formula & symmetry & functional & result \\
\hline
Sr2LaRh4Sb3 & P-4m2 & GGA-PBEsol & electronic density of states near the Fermi level (within about 0.4 eV) 0.650 states/eV per atom \\
GaCa$_{4}$P & P4/mmm & HSE12 & electronic density of states near the Fermi level (within about 0.4 eV) 0.251 states/eV per atom; Hill-averaged shear modulus G$_{H}$ 23.34 GPa; aggregate Young's modulus Y (VRH) 57.51 GPa; elastic constant C$_{11}$ 67.14 GPa; elastic constant C$_{12}$ 32.53 GPa; elastic constant C$_{13}$ 9.86 GPa \\
V$_{2}$BaP$_{2}$ & I4/mmm & MVS & electronic density of states near the Fermi level (within about 0.4 eV) 0.656 states/eV per atom \\
CdPt$_{5}$P & P4/mmm & r²SCAN+D3(BJ)-ATM & electronic density of states near the Fermi level (within about 0.4 eV) 0.404 states/eV per atom \\